Formula; Symmetry; Functional; Result
monoclinic W₂Mo₈Cr; C2/m; r²SCAN; "d ln μ/d ln V of the magnetic moment μ 15.0; B 257 GPa"
Ac2Al2Ge; Cmcm; r²SCAN; heat of formation -0.63 eV/atom
trigonal Rb₃KMg₂Cl₈; P-3m1; r2SCAN+rVV10; splitting of the top two valence bands 0.00 eV
beta-Cd₃TeO₆; -; r²SCAN; "O 2p PDOS per atom integrated over occupied states 5.2; oxygen 2p band centre (filled states only, valence band top at zero) -2.42 eV"
cubic LiIrCdH₆; F-43m; r²SCAN; "principal component of the electric field gradient at the lithium site 0.00 ×10²¹ V/m²; principal component of the electric field gradient at the iridium site 0.00 ×10²¹ V/m²; principal component of the electric field gradient at the cadmium site 0.00 ×10²¹ V/m²; principal component of the electric field gradient at the hydrogen site 1.23 ×10²¹ V/m²; H-site field-gradient asymmetry parameter 0.09; magnitude of e²qQ/h at the H site 0.085 MHz"
monoclinic C₁₂H₁₂N₂O₂; C2/c; r2SCAN+rVV10; "N 2p PDOS per atom integrated over occupied states 2.4; nitrogen 2p band centre (filled states only, valence band top at zero) -6.99 eV"
Pd5ZnS; P4/mmm; r²SCAN; "reflectivity (450 nm) 55 %; reflectivity (550 nm) 59 %; reflectivity (633 nm) 64 %; reflectivity (650 nm) 66 %"
orthorhombic CsIrWO₆; Imma; r²SCAN; "principal component of the electric field gradient at the cesium site -0.56 ×10²¹ V/m²; Cs-site field-gradient asymmetry parameter 0.74; magnitude of e²qQ/h at the Cs site 0.046 MHz; max. NQR freq. (Cs) 0.009 MHz; principal component of the electric field gradient at the tungsten site 14.4 ×10²¹ V/m²; W-site field-gradient asymmetry parameter 0.98"
monoclinic LiCo₂P₃O₁₀; P2₁/m; r2SCAN+U; "average Bader charge of Li 0.92 e; average Bader charge of Co 1.51 e; average Bader charge of P 3.88 e; average Bader charge of O -1.56 e"
tetragonal ScTiRh₄Al₂; P4/mmm; r²SCAN; "Al 3p PDOS per atom integrated over occupied states 2.2; aluminum 3p band centre (filled states only, Fermi level at zero) -3.97 eV"
monoclinic PbGaBrCl₄; C2/m; r2SCAN+rVV10 shifted to the HSE06 gap; "static refractive index n(0) 1.83; high-frequency dielectric constant 3.33; index of refraction at 589 nm 1.88; long-wavelength refractive-index anisotropy 0.082; optical birefringence at 589 nm 0.091; Abbe number Vd 23"
Y2Ni4RhGe3; P-4m2; r²SCAN; "shear modulus μ 38.5 GPa; modulus of elasticity in tension 106 GPa; Poisson's ratio ν 0.38; density 7.75 g cm⁻³; B 141 GPa; A^U 0.70"